DFT results

Q: What does RPBE ΔSCF on r2SCAN+rVV10 geometries give for a Cl atom (bonded to 3 Co of the surface) of reacted AlMe2Cl (split into CH3Al (on Co), CH3 (on Co) and Cl (on Co)) on uncovered (0001) face of cobalt (surface concentration Γ = 1.19 nm⁻²) (remark: its lab check passed, but had no case like this; other products may be lower)?
A: The binding energy of the Cl 2p3/2 photoemission line (zero at the Fermi level, calibrated using one measured line) is 198.74 eV.

Task: estimate the HSE06 ΔSCF on r2SCAN+rVV10 geometries result for a Cl atom (bonded to Mo; one of 2 alike) of intact adsorbed MoO2Cl2 on Si(100)-(2×1), with one OH and one H on each dimer, and every OH on the same side of the row (coverage 0.85 per nm²) (remark: its lab check passed, but had no case like this; at best metastable, as a reacted form is lower; less sure, as electrons probably drifted into a level that the hole pulls down).
Answer: Cl 2p3/2 XPS peak position on a binding-energy scale zeroed at the adsorbate-free surface's vacuum level and calibrated with one measured line 203.81 eV

Task: estimate the HSE06 ΔSCF on r2SCAN+rVV10 geometries result for a Cl atom (bonded to Si of the surface) of reacted BCl3 (split into BCl2 (on O) and Cl (on Si)) on dehydrated a-SiO2 surface carrying free OH groups (1.4 per nm²) alongside strained, exposed Si atoms (surface concentration Γ = 0.69 nm⁻²) (remark: its lab check passed, but had no case like this; one small patch, and a learned potential made the glass; the surface is metastable, as it has a lower form; other products may be lower).
Answer: Cl 2p3/2 XPS peak position on a binding-energy scale zeroed at the adsorbate-free surface's vacuum level and calibrated with one measured line 206.04 eV

Q: What does r2SCAN ΔSCF on r2SCAN+rVV10 geometries give for a Cl atom (bonded to B, and to Ni of the surface) of intact adsorbed BCl3 on bare, unpassivated NiSi(010) (space group No. 62, Pnma setting, b shortest) (surface concentration Γ = 0.89 nm⁻²) (remark: its lab check passed, but had no case like this; the thin slab distorts; the surface is metastable, as it has a lower form; at best metastable, as a reacted form is lower)?
A: The binding energy of the Cl 2p3/2 photoemission line (zero at the Fermi level, calibrated using one measured line) is 199.23 eV.

Task: estimate the r2SCAN ΔSCF on r2SCAN+rVV10 geometries result for a Cl atom (bonded to Cl, and to Ir of the surface) of intact adsorbed Cl2 on Ir(111)-(2×2) with 0.25 ML of O in fcc sites (surface concentration Γ = 0.98 nm⁻²) (remark: at best metastable, as a reacted form is lower).
Answer: binding energy of the Cl 2p3/2 photoemission line (zero at the Fermi level, calibrated using one measured line) 198.23 eV

Task: estimate the PBEsol ΔSCF on r2SCAN+rVV10 geometries result for a Cl atom (in Cl3Hf; bonded to Hf) of the adsorbed product of the step HfCl4 → HfCl3* + Cl* on O-covered Mo(110) (0.50 ML, threefold sites, 2×1) (surface concentration Γ = 0.89 nm⁻²) (remark: its lab check passed, but had no case like this; the product may have lower forms).
Answer: binding energy of the Cl 2p3/2 photoemission line (zero at the Fermi level, calibrated using one measured line) 199.03 eV

Q: What does RPBE ΔSCF on r2SCAN+rVV10 geometries give for a Cl atom (bonded to Al; one of 3 alike) of intact adsorbed AlCl3 on Ru(0001) with 1 ML of H in fcc sites (surface concentration Γ = 0.99 nm⁻²) (remark: its lab check passed, but had no case like this)?
A: The binding energy of the Cl 2p3/2 photoemission line (zero at the Fermi level, calibrated using one measured line) is 197.92 eV.

Q: What does r2SCAN ΔSCF on r2SCAN+rVV10 geometries give for a Cl atom (in ClMoO2; bonded to Mo) of reacted MoO2Cl2 (split into ClMoO2 (on O) and Cl (on Ga)) on amorphous InGaZnO4 with 6.9 OH groups/nm² (surface concentration Γ = 0.86 nm⁻²) (remark: its lab check passed, but had no case like this; one small patch, and a learned potential made the glass; the surface is metastable, as it has a lower form; other products may be lower)?
A: The Cl 2p3/2 XPS peak position on a binding-energy scale zeroed at the adsorbate-free surface's vacuum level and calibrated with one measured line is 204.48 eV.

Task: estimate the PBEsol ΔSCF on r2SCAN+rVV10 geometries result for a Cl atom (bonded to Hf; Cl-Hf 2.36 Å) of intact adsorbed HfCl4 on clean surface of Al2O3 in the amorphous phase (surface concentration Γ = 0.90 nm⁻²) (remark: its lab check passed, but had no case like this; one small patch, and a learned potential made the glass; at best metastable, as a reacted form is lower).
Answer: Cl 2p3/2 XPS peak position on a binding-energy scale zeroed at the adsorbate-free surface's vacuum level and calibrated with one measured line 204.70 eV

Q: What does HSE06 ΔSCF on r2SCAN+rVV10 geometries give for a Cl atom (in AlCl2; bonded to Al, and to Al of the surface) of reacted AlCl3 (split into AlCl2 (on Al and F) and Cl (on Al)) on AlN(0001) with a 3:4 ratio of adsorbed F to top-layer Al (surface concentration Γ = 1.00 nm⁻²) (remark: its lab check passed, but had no case like this; the slab has an unscreened polarization field; the slab's own field lowers the top's lines by roughly 0.55 eV against the substrate's; other products may be lower)?
A: The Cl 2p3/2 XPS peak position on a binding-energy scale zeroed at the adsorbate-free surface's vacuum level and calibrated with one measured line is 206.37 eV.

Q: What does r2SCAN ΔSCF on r2SCAN+rVV10 geometries give for a Cl atom (in Cl2HSi; bonded to Si; one of 2 alike) of reacted SiHCl3 (split into Cl2HSi (on Cu) and Cl (on Cu)) on uncovered (111) face of copper (surface concentration Γ = 1.14 nm⁻²) (remark: its lab check passed, but had no case like this; other products may be lower)?
A: The binding energy of the Cl 2p3/2 photoemission line (zero at the Fermi level, calibrated using one measured line) is 198.98 eV.

Task: estimate the r2SCAN ΔSCF on r2SCAN+rVV10 geometries result for a Cl atom (in AlCl2; bonded to Al) of reacted AlCl3 (split into AlCl2 (on Ru) and Cl (on Al and Ru)) on pristine RuAl (110) facet (surface concentration Γ = 1.00 nm⁻²) (remark: its lab check passed, but had no case like this; other products may be lower).
Answer: binding energy of the Cl 2p3/2 photoemission line (zero at the Fermi level, calibrated using one measured line) 198.44 eV

Task: estimate the HSE06 ΔSCF on r2SCAN+rVV10 geometries result for a Cl atom (in Cl3Hf; bonded to Hf, and to Hf of the surface; Cl-Hf 2.58 Å, Cl-surface Hf 2.73 Å) of the adsorbed product of the step O-H* + HfCl4 → O-HfCl3* + HCl on hydroxyl-covered monoclinic HfO2(-111) with OH densities of 2.3 nm⁻² (terminal) and 2.3 nm⁻² (bridging) (surface concentration Γ = 0.76 nm⁻²) (remark: its lab check passed, but had no case like this; the product may have lower forms).
Answer: Cl 2p3/2 XPS peak position on a binding-energy scale zeroed at the adsorbate-free surface's vacuum level and calibrated with one measured line 203.59 eV

Task: estimate the PBEsol ΔSCF on r2SCAN+rVV10 geometries result for a Cl atom (bonded to Cl, and to N of the surface) of intact adsorbed Cl2 on amorphous Si3N4 with 4.3 NH2 and 4.3 NH per nm² (coverage 0.86 per nm²) (remark: its lab check passed, but had no case like this; one small patch, and a learned potential made the glass; the surface is metastable, as it has a lower form; less sure, as electrons probably drifted into a level that the hole pulls down).
Answer: Cl 2p3/2 XPS peak position on a binding-energy scale zeroed at the adsorbate-free surface's vacuum level and calibrated with one measured line 203.59 eV

Task: estimate the RPBE ΔSCF on r2SCAN+rVV10 geometries result for a Cl atom (bonded to 3 W of the surface; one of 4 alike) of the adsorbed product of the step MoCl3* → MoCl2* + Cl* (earlier: MoCl5 dissociates at its bond to Cl, then the fragment gives Cl to the face) on uncovered (110) face of tungsten (surface concentration Γ = 0.88 nm⁻²) (remark: its lab check passed, but had no case like this; one Cl had left the Mo atom beforehand, which the equation doesn't show; the product may have lower forms).
Answer: binding energy of the Cl 2p3/2 photoemission line (zero at the Fermi level, calibrated using one measured line) 199.49 eV

Task: estimate the r2SCAN ΔSCF on r2SCAN+rVV10 geometries result for a Cl atom (in Cl2Hf; bonded to Hf, and to Zr of the surface) of the adsorbed product of the step HfCl3* → HfCl2* + Cl* (earlier: HfCl4 dissociates at its bond to Cl) on bare monoclinic ZrO2(-111) (coverage 0.75 per nm²) (remark: its lab check passed, but had no case like this; the product may have lower forms).
Answer: Cl 2p3/2 XPS peak position on a binding-energy scale zeroed at the adsorbate-free surface's vacuum level and calibrated with one measured line 203.99 eV